| compound | system | method | remark | removal energy (at the easiest site found, with any ligands taken from the surface) [eV] |
|---|---|---|---|---|
| rutile-type TiO2(110) slab with 5.2 HBr per nm² adsorbed on its originally bare surface | removal of one surface atom as H2O(g), 1.15 nm² cell | RPBE//r2SCAN+rVV10 | not checked against measurements; an upper bound; sensitive to the slab's thickness | 1.08 |
| Cl-covered Al(111) at a coverage of 10.9 Cl atoms/nm², starting from the clean surface | removal of one surface atom as AlCl2(g), 0.83 nm² cell | rev-vdW-DF2//r2SCAN+rVV10 | not checked against measurements; a rebuilt layer, which a real surface needn't reach; an upper bound | 2.46 |
| initially clean m-HfO2(-111) with an adsorbed HBr density of 5.3 × 10¹⁴ cm⁻² | removal of one surface atom as H2O(g), 1.31 nm² cell | HSE06//r2SCAN+rVV10 | not checked against measurements; a rebuilt layer, which a real surface needn't reach; an upper bound | 1.12 |
| Br-covered Cu(110) at a coverage of 5.6 Br atoms/nm², starting from the clean surface | removal of one surface atom as CuBr(g), 0.72 nm² cell | RPBE//r2SCAN+rVV10 | not checked against measurements; an upper bound | 2.66 |